Computed values

| compound | space group | system | theory | result |
|---|---|---|---|---|
| tetragonal ScHfN2 | P4/mmm, No. 123 | without spin polarization | r2SCAN | density 9.11 g/cm³; cohesive energy 7.07 eV/atom; states at Fermi level 0.198 per eV per atom |
| HfW24O50 | P3 | - | r2SCAN+U | density 10.90 g/cm³ |